Simulation summary

When the acid dissociation [Zr(H3SiO4)(OH)(H2O)6]²⁺ ⇌ [Zr(H3SiO4)(OH)2(H2O)3]⁺ + 2 H2O + H⁺ in water (ligand, in any protonation state: silicate) is calculated with ωB97M-V/SMD//B3LYP-D4 with no outer waters and a literature proton hydration energy (remark: this method missed its lab check; the method's mean absolute error on like measurements is 4.1 log units), the acid ionization constant (pK_a) at 25 °C is -6.3 and the standard free energy of reaction (ΔG°_r, 25 °C) is -35.9 kJ/mol.
When the Mo(Zn) defect in B4 zinc oxide (μ_tot(q = +4) = 0 μB, μ_tot(q = +3) = 1 μB) is calculated with DFT (r2SCAN) (remark: an unsure charge correction; one charge would lose its carrier to a band; such values missed their lab check), the structural relaxation energy of the q = +4 state from the atomic positions of the q = +3 state is 0.82 eV, the Huang–Rhys factor S for relaxation in charge state +4 from the geometry of charge state +3 is 29, the effective harmonic phonon energy of the q = +4 potential energy curve in the +4/+3 configuration coordinate diagram is 24 meV, the structural relaxation energy of the q = +3 state from the atomic positions of the q = +4 state is 0.94 eV, the Huang–Rhys factor S for relaxation in charge state +3 from the geometry of charge state +4 is 32 and the effective harmonic phonon energy of the q = +3 potential energy curve in the +4/+3 configuration coordinate diagram is 25 meV.
When a regular Si-Si bond with added NH near the interface of SiO2 on Si(001) (distance from interface 2 into the amorphous SiO2: 0.2 Å) is calculated with TASK (remark: one site in one model; one charge is only metastable; a lower structure may be missing; the same calculation in HSE06 missed its lab check), the trap energy E_T − E_V for the +2/+1 transition, referenced to the Si valence band is -0.35 eV, the trap energy E_T − E_V for the +2/0 transition, referenced to the Si valence band is -1.09 eV and the trap energy E_T − E_V for the +1/0 transition, referenced to the Si valence band is -1.83 eV.
We ran rev-vdW-DF2//r2SCAN+rVV10 on the reaction WCl5 → WCl4* + Cl* (dissociative adsorption) on bare α-Al2O3(0001) (lateral cell size 1.37 nm²) (remark: r2SCAN+rVV10 missed its lab check on barriers) and found that its activation energy from the adsorbed state is 0.24 eV, its transition-state energy relative to the separated reactants is -2.74 eV and its reverse activation energy is 0.37 eV.
When Li diffusing by the vacancy mechanism in cubic purple plague (AuAl2) (space group No. 225) (substitutional on the Al site, paired with V_Al) is calculated with optB86b-vdW on r2SCAN geometries (remark: the same calculation in r2SCAN missed its lab check), the Q at fixed vacancy concentration is 0.90 eV.
When the reaction Se-Se + H2 → Se-H + H-Se of one molecule with one Se-Se bond in non-crystalline As2Se3 (representative site, Se–Se bond 2.36 Å, attacked Se bound to 1 Se and 1 As, leaving Se bound to 1 Se and 1 As at 108° to the bond) is calculated with transition-state theory on r2SCAN+rVV10 (remark: not checked against measurements; a learned potential made the glass; other bonds change too; may be several orders of magnitude too high; no tunnelling or back reaction), the base-10 logarithm of the unimolecular rate constant in s⁻¹ for reaction of the pre-reactive complex at 25 °C is -3.6 and the common logarithm of the rate per bond in s⁻¹ at sorption equilibrium with 1 bar of gas at 25 °C is -19.4.
When the SiH3Cl* → SiH2Cl* + H* step on Si-terminated NbSi2(10-12) at a N(CH3)2 precoverage of 3.9 nm⁻² (lateral cell area: 1.53 nm²) is calculated with rev-vdW-DF2 (remark: this method missed its lab check on clean surfaces' barriers; the layer rearranges into a higher form than its reference, and a lower one may exist), the reverse barrier referenced to the products adsorbed separately is 0.97 eV.
When zinc atoms randomly occupying ruthenium lattice sites in hexagonal ruthenium (Ru) (space group No. 194) (6.2 for every 100 atomic sites of the perfect crystal) is calculated with DFT-PBEsol, the RMS atomic displacement from lattice sites is 0.03 angstrom and the largest eigenvalue of the strain tensor relative to the volume-matched perfect crystal, in any cell, accurate to within 2 points is 0.3 %.
When the transition state of the gas-phase protolysis Co(acac)2 + HI → Co(acac)I + Hacac (quartet path; Hacac: acetylacetone (enol), acac: acetylacetonate) is calculated with ωB97X-D3(BJ), the r(Co–O) for the bond being broken is 2.00 angstrom, the Mayer bond index of the breaking Co···O bond is 0.75, the r(H–I) for the bond being broken is 1.99 angstrom, the Mayer bond index of the breaking H···I bond is 0.52, the length of the developing cobalt–iodine bond is 3.65 angstrom and the Mayer bond order of the developing cobalt–iodine bond is 0.09.
We ran HISS on an Ga3≡N• dangling bond near the Si3N4/GaN(1-100) interface (GaN side of interface 2, d = 1.1 Å) (remark: one site in one model; shallow levels aren't counted) and found that its stable charge state at the VBM of GaN is 0.00 e and its stable charge state for the Fermi level at the GaN conduction band minimum is -1 e.
When Mo(NH3)Br3* dissociation to MoBr3* + NH3* on β-Mo2N(001) (Mo/N termination) is calculated with r2SCAN+rVV10//rev-vdW-DF2 (remark: the same calculation in rev-vdW-DF2 missed its lab check; may include the slab's own magnetism; the barrier may be far too high, as the path may not begin at the reactant's lowest pose; a reactant or product has no intact minimum; further bonds break past the saddle), the activation barrier relative to the adsorbed reactant is 0.32 eV.
When the reaction Hf* + F* + Zn(C2H5)2(g) → Hf(C2H5)* + ZnF(C2H5)(g) at a top Hf atom (originally bonded to 6 F) on non-crystalline HfOF2 (A = 1.39 nm² per surface cell) is calculated with rev-vdW-DF2//r2SCAN+rVV10 (remark: not checked against measurements; a state may be metastable; one site of one small amorphous model), the ligand-uptake reaction energy is 1.09 eV.
We ran DFT (r2SCAN) on a Ga atom (bonded to 4 O; 3.89 Å from the defect) at an O vacancy (charge +2; the missing O was bonded to 3 Ga; nearest metals Ga at 1.9 Å, Ga at 2.2 Å, Ga at 2.3 Å, Ga at 3.0 Å and Ga at 3.5 Å) in non-crystalline Ga-Zn oxide of metal composition Ga:Zn = 5:1 (remark: not checked against measurements; a learned potential made the glass; without the cell's charged background, about 0.2 eV higher per unit of positive charge; with the core hole its sign may differ) and found that its initial-state Ga 1s core-level binding energy shift relative to the Ga average in the defect-free film is -0.08 eV and its initial-state Ga 1s core-level binding energy shift relative to the same atom in the defect-free structure is -0.03 eV.
We ran RPBE on r2SCAN+rVV10 geometries on a zero-bias MIM junction of FE ZrO2(001) (Pca2_1) with W(110) on both sides (8 cation planes thick, bcc W strained to fit the film, abrupt single-domain model, polarization counted from cubic fluorite, with 1/2 F added for each outermost cation at its top interface, polarized away from the top interface) (remark: not checked against measurements) and found that its top-contact Schottky barrier for electrons minus that of the stoichiometric contact is -0.27 eV.
When a surface Ta atom (bonded to 5 N, and to Cl of the adsorbate; 0.7 Å below the adsorbate-free surface's top heavy atom; one of 2 alike) beside intact adsorbed TiCl4 on clean, distorted cubic TaN(100) surface (adsorbate coverage of 0.65 per nm²) is calculated with PBEsol ΔSCF on r2SCAN+rVV10 geometries (remark: its lab check passed, but had no case like this; the thin slab distorts; the surface is metastable, as it has a lower form; the slab is probably too thin, so it may be 0.4 eV off; its calibration, in a metal, may not carry over), the Ta 4f7/2 core-level binding energy (CLBE, Fermi-level reference, aligned to one measured peak) is 23.92 eV.
When an O vacancy in amorphous Al-Sn-Zn oxide (Al:Sn:Zn = 1:2:4) is calculated with HISS (remark: a learned potential made the glass; not checked against measurements), the spread (1σ) of the +2/0 defect transition level over sites is 0.36 eV, the std. dev. of ε(+2/0) across sites, each charge state taken after any hop to lower energy is 0.30 eV and the σ[ε(+2/0)] over sites, both charges kept on one site is 0.34 eV.
We ran DFT (r2SCAN) on Ge (Fd-3m) with Zn on 1.56% of the Ge sites (6.8×10²⁰ cm⁻³) (periodic array of neutral dopants, at the undoped r2SCAN lattice, conduction band edge taken at L) (remark: the same calculation in HSE06 missed its lab check) and found that its SOC correction to m*_opt for the undoped host with rigid bands filled to the same hole density is 9 %.
When an In atom (bonded to 6 O; to 5 O without the defect; 3.62 Å from the defect) at interstitial H (charge -1; as a hydroxyl; nearest metals Zn at 2.5 Å, In at 2.6 Å, In at 2.6 Å, Ga at 2.6 Å and In at 2.9 Å) in a-InGaZnO (In:Ga:Zn = 3:1:1) is calculated with LAK on r2SCAN geometries (remark: such values missed their lab check, which had only other elements; a learned potential made the glass; metals trap two of the electrons, and in HSE06 such forms are almost never as stable as charge +1; includes a lasting rearrangement of the glass), the ¹¹⁵In quadrupolar coupling constant C_Q is 254 MHz.
We ran r2SCAN on HSE06 geometries on the (F(O)–Y(Zr)) defect complex in baddeleyite (zirconia) (charge -1, spin 1/2, on the O site with 3 Zr at a mean 2.09 Å, about C1 symmetry, nucleus: Zr with 7 O at 2.05 to 2.29 Å, 5.71 Å from the atom with the most spin) (remark: not checked against measurements) and found that its ⁹¹Zr nuclear quadrupole coupling constant (NQCC) is -24.5 MHz.
We ran r2SCAN+rVV10 on polar orthorhombic (Pca21) ZrO2 with Ba on 6.25% of the cation sites and compensating vacancies on 3.12% of the O sites (uniform cation-plane-crossing switching path through Pbcm (oxygen crosses), (111) film, ε_biax = -2%, one quasirandom Zr30Ba2O62 cell) (remark: this method missed its lab check; real films switch at far lower fields) and found that its intrinsic coercive field from the maximum slope of the switching path, forward is 13.1 MV/cm and its intrinsic coercive field from the maximum slope of the switching path, backward is 15.0 MV/cm.
When O vacancy in the vicinity of the a-SiO2/a-La2O3 interface (6.0 Å deep in the a-SiO2 layer measured from interface 1, bonded to 2 Si) is calculated with hybrid DFT (HSE06) (remark: one site in one model; a metastable level; this method missed its lab check), the Fermi level above the amorphous La2O3 VBM at which charge states +2 and +1 have equal formation energy is 0.67 eV, the E_CBM(a-La2O3) − ε(+2/+1) is 4.06 eV, the Fermi level above the amorphous SiO2 VBM at which charge states +2 and +1 have equal formation energy is 2.66 eV, the E_CBM(a-SiO2) − ε(+2/+1) is 4.81 eV, the Fermi level above the amorphous La2O3 VBM at which charge states -1 and -2 have equal formation energy is 4.32 eV and the E_CBM(a-La2O3) − ε(-1/-2) is 0.41 eV.
We ran PBE0-D3(BJ)/SMD//B3LYP-D4 on the aqueous cleavage of the Si-Si bond of Si(OH)3-Si(SiH3)(GeH3)2 (a cluster model of SiGe) by HF2⁻ (3 further explicit waters, etchant at 1 mol/L, associative path) (remark: this method missed its lab check) and found that its Gibbs free energy of the reactant complex relative to the separated reactants at 25 °C is 1.1 kJ/mol, its Gibbs energy of activation Δ‡G for TS1 measured from the isolated reactants (formation of the Si-F bond, 25 °C) is 56.7 kJ/mol, its ΔG of the first intermediate (adduct) vs. separated reactants at 25 °C is 31.9 kJ/mol, its Gibbs free energy ΔG at 25 °C of the second transition state, in which the Si–Si bond breaks, referenced to infinitely separated reactants is 39.4 kJ/mol, its Gibbs free energy of the second intermediate (bond cleaved, new group on the central atom) relative to the separated reactants at 25 °C is 6.7 kJ/mol and its Gibbs free energy of TS3 (H transfer) relative to the separated reactants at 25 °C is 13.1 kJ/mol.
When yttrium-doped Hf0.75Zr0.25O2, monoclinic P21/c polymorph, 12.5% cation-site substitution, 3.12% of O sites vacant as compensation (0 GPa, Hf21Zr7Y4O62 quasirandom supercell, single configuration) is calculated with r2SCAN+rVV10 (remark: not checked against measurements), the computed bandgap energy (counting any defect levels) is 4.0 eV.
When a Ga atom (with a share of the trapped electrons; neighbours O at 1.87, 1.88 and 1.95 Å; nearest metal Zn at 2.39 Å; 1.68 Å from the defect) at an O vacancy (charge 0; the missing O was bonded to 2 Ga and 1 Zn; nearest metals Ga at 1.7 Å, Zn at 1.9 Å, Ga at 2.9 Å, Ga at 3.0 Å and Ga at 3.6 Å) in non-crystalline Ga-Zn oxide of metal composition Ga:Zn = 1:1 is calculated with LAK ΔSCF on r2SCAN geometries (remark: not checked against measurements; a learned potential made the glass; includes a lasting rearrangement of the glass), the Ga 2p XPS binding energy shift vs. the mean over Ga atoms in the defect-free film is -0.41 eV.